At the HSE06 level, tetragonal Sc2YAlN4 (scandium yttrium aluminum nitride) (P4mm) shows a wavenumber of the lowest-lying optical phonon at the Brillouin zone centre (negative if imaginary) of -215.8 cm-1.

At the HSE06 level, monoclinic Zr6ScGa2P3 (zirconium scandium gallium phosphide) (C2/m) shows a wavenumber of the lowest-lying optical phonon at the Brillouin zone centre (negative if imaginary) of -96.95 cm-1.

According to HSE06, trigonal intermetallic La2AgIn3 (P3m1) (at 3 GPa) has a wavenumber of the lowest-lying optical phonon at the Brillouin zone centre (negative if imaginary) of 81.56 cm-1.

At the PET-OMat-S (machine-learned potential) level, tetragonal YCu2GeSi (I4mm) shows a wavenumber of the lowest-lying optical phonon at the Brillouin zone centre (negative if imaginary) of 90.74 cm-1.

According to MACE-MPA-0 (machine-learned potential), Pb4SnSe2Te3 (R3m) (-4.5% biaxial strain in the (0001) plane, other dimensions held) has a wavenumber of the lowest-lying optical phonon at the Brillouin zone centre (negative if imaginary) of 35.89 cm-1.

According to EAM (force field), cubic intermetallic Au3Cu (Pm-3m) (-1.5% uniaxial strain along [111]) has a wavenumber of the lowest-lying optical phonon at the Brillouin zone centre (negative if imaginary) of 82.68 cm-1.

At the PBEsol level, trigonal BaSr2O3 (barium strontium oxide) (P-3m1) shows a wavenumber of the lowest-lying optical phonon at the Brillouin zone centre (negative if imaginary) of 65.24 cm-1, a relative permittivity εr (electronic contribution, averaged over directions) of 4.050, an average κL at 300 K of 3.522 W/m·K, a lattice thermal conductivity perpendicular to the c axis at 300 K of 3.561 W/m·K, a phonon thermal conductivity along the c-axis at 300 K of 3.443 W/m·K and an average lattice thermal conductivity of the isotopically pure crystal at 300 K of 3.528 W/m·K.

At the PBEsol level, monoclinic PbZn3Se2Te2 (Cm) (on the lattice of CdZn3Se2Te2) shows a wavenumber of the lowest-lying optical phonon at the Brillouin zone centre (negative if imaginary) of 18.70 cm-1.

According to PBEsol, Tl3AsO4 (P63) has a wavenumber of the lowest-lying optical phonon at the Brillouin zone centre (negative if imaginary) of 29.42 cm-1, a relative permittivity εr (electronic contribution, averaged over directions) of 4.722, a n∞ (orientational average) of 2.173 and a double refraction (ne − no) of 0.052.

At the HSE06 level, hexagonal Ta2CdC (tantalum cadmium carbide) (P6_3/mmc) shows a wavenumber of the lowest-lying optical phonon at the Brillouin zone centre (negative if imaginary) of 47.44 cm-1.

According to PET-OMat-S (machine-learned potential), tetragonal K2ScCl5 (potassium scandium chloride) (P4/mmm) has a wavenumber of the lowest-lying optical phonon at the Brillouin zone centre (negative if imaginary) of -35.03 cm-1.

At the rVV10 level, 6H-PbI2 shows a wavenumber of the lowest-lying optical phonon at the Brillouin zone centre (negative if imaginary) of 14.99 cm-1.

At the PBEsol level, hexagonal In2C (indium carbide) (P6_3/mmc) shows a wavenumber of the lowest-lying optical phonon at the Brillouin zone centre (negative if imaginary) of 34.65 cm-1.

At the r2SCAN+D3(BJ) level, orthorhombic RbCa2Cl5 (rubidium calcium chloride) (Immm) (at 3 GPa) shows a wavenumber of the lowest-lying optical phonon at the Brillouin zone centre (negative if imaginary) of 72.50 cm-1, a relative permittivity εr (electronic contribution, averaged over directions) of 2.922 and a n∞ (orientational average) of 1.710.

At the PET-OMAD-S (machine-learned potential) level, LaAgPdAu (Pmmm) (remark: doubtful: it relaxed to a cell whose proportions differ from the given one's by over 8%) shows a wavenumber of the lowest-lying optical phonon at the Brillouin zone centre (negative if imaginary) of -46.87 cm-1.

According to PBEsol, monoclinic ordered Sn0.25Si0.375Ge0.375 (Pm) (+2% uniaxial strain along [001]) has a wavenumber of the lowest-lying optical phonon at the Brillouin zone centre (negative if imaginary) of 42.23 cm-1.